Q: What does r2SCANh give for ordered Hg0.25Mg0.75S0.5Te0.5 (space group R3m)?
A: The calculated minimum vertical band gap is 1.176 eV.